Simulation summary

With r²SCAN, we obtain for silicon diselenide (SiSe2) (P2_1/c, monoclinic) an electronic permittivity of 5.00.
Calculations on InAl3As4 (P-43m) with r²SCANh yield an electronic permittivity of 8.57, a lowest optical vibration at Γ of 78 cm⁻¹ and a highest vibration at Γ, with the longitudinal shift of 389 cm⁻¹.
With HSE06, we obtain for Si7C (P-43m, cubic) an electronic permittivity of 11.74, a lowest optical vibration at Γ of 175 cm⁻¹ and a highest vibration at Γ, with the longitudinal shift of 635 cm⁻¹.
With r²SCAN0, we obtain for CaLu2O4 (Pnma, orthorhombic) an electronic permittivity of 3.61, a lowest optical vibration at Γ of 38 cm⁻¹ and a highest vibration at Γ, with the longitudinal shift of 688 cm⁻¹.